Compound; Space group; System; Functional; Remark; Result
amorphous AlOF; -; ligand transfer F* + TiCl4 → Cl* + TiFCl3, which hands Cl to a top Al atom (originally bonded to 4 F and 2 O), 1.39 nm² cell; ωB97M-V//r2SCAN+rVV10; "not checked against measurements; one site of one small amorphous model; the product has a lower form; the starting site has a lower form"; "overall reaction energy, separated reactants to separated products 1.08 eV; product desorption energy 1.64 eV"
reaction AlFI⁺(g) → AlF(g) + I⁺(g); -; -; ωB97M-V//ωB97X-D3(BJ); not checked against measurements; D(0 K) 3.84 eV
an isolated pair of neutral Br and Tc atoms; -; lowest electronic state found, relative to the separate atoms; scalar-relativistic ωB97M-V; not checked against measurements; "two-body interaction energy at 1.3 Å separation 46.79 eV; two-body interaction energy at 1.4 Å separation 29.63 eV; two-body interaction energy at 1.5 Å separation 18.39 eV; two-body interaction energy at 1.6 Å separation 10.58 eV; two-body interaction energy at 1.8 Å separation 1.921 eV; two-body interaction energy at 2 Å separation -1.708 eV"
non-crystalline SiO2 with 4.1 surface OH groups per square nanometer; -; SiHCl3 adsorbed, simulation cell cross-section 1.45 nm²; optB88-vdW//r2SCAN+rVV10; "not checked against measurements; one patch of a glass that a learned potential made; the slab has a lower form"; molecular adsorption energy (negative if bound) -0.82 eV
a-Si3N4 with an areal density of 4.3 per nm² for NH2 and 4.3 per nm² for NH; -; "reaction N-H* + HfCp(NMe2)3 → N-Hf(C5H5)(NMe2)2* + HNMe2 (HfCp(NMe2)3 = (cyclopentadienyl)tris(dimethylamido)hafnium) at a full inhibitor layer of hexafluoroacetylacetone (enol) (bound by Hhfac + NH2* → C5HO2F6* + NH3; 1.7 per nm²), simulation cell cross-section 1.16 nm²"; rev-vdW-DF2//r2SCAN+rVV10; "not checked against measurements; an unconfirmed saddle; its edge-sharing tetrahedra may be unusually reactive; one patch of a glass that a learned potential made; the slab has a lower form"; "ΔE_TS (vs. separated reactants) 1.53 eV; energy barrier with respect to the adsorbed state 2.11 eV; ΔE_TS = E_TS(with inhibitor) − E_TS(without inhibitor), best site on each surface 1.83 eV"
the Al vacancy on Al-terminated D023 Al3Zr(110); -; ideal cut, lowest-energy termination; RPBE + transition-state theory with r2SCAN vibrations; the same calculation in r2SCAN missed its lab check on pure metals' adatoms; "log10 of the defect diffusion coefficient in cm²/s at 300 °C perpendicular to [-110] -12.1; lg(δD) for surface mass transport, δD in cm³/s, T = 100 °C, across [-110], stoichiometric crystal -34.0; lg(δD) for surface mass transport, δD in cm³/s, T = 300 °C, across [-110], stoichiometric crystal -25.4; lg(δD) for surface mass transport, δD in cm³/s, T = 400 °C, across [-110], stoichiometric crystal -23.0"
BaAl2Si2; Cmcm; r2SCAN structure, axes a < c < b; r2SCAN + SOC; -; "specific Sharvin conductance, (001) plane 0.109 ×10¹⁵ S/m²; specific Sharvin conductance, (100) plane 0.150 ×10¹⁵ S/m²; specific Sharvin conductance, (010) plane 0.131 ×10¹⁵ S/m²; specific Sharvin conductance, (110) plane 0.149 ×10¹⁵ S/m²; specific Sharvin conductance, (101) plane 0.146 ×10¹⁵ S/m²; specific Sharvin conductance, (011) plane 0.120 ×10¹⁵ S/m²"
a shorted capacitor of polar (Pca21) Hf0.5Zr0.5O2 (001) between Mo(110) electrodes; -; 8 cation planes thick, ordered alloy, bcc Mo strained to fit the film, abrupt single-domain model, polarization counted from cubic fluorite, with 1/6 O removed for each outermost cation at its top interface, polarized toward the top interface; TASK on r2SCAN+rVV10 geometries; the same calculation in HSE06 missed its lab check; "Schottky barrier for electrons Φ_Bn (P away from the contact) 1.97 eV; E_C − E_F at the interface that the polarisation points towards 1.82 eV; hole Schottky barrier height with polarization pointing away from the interface 3.38 eV; hole barrier height for polarization directed toward the interface 3.52 eV"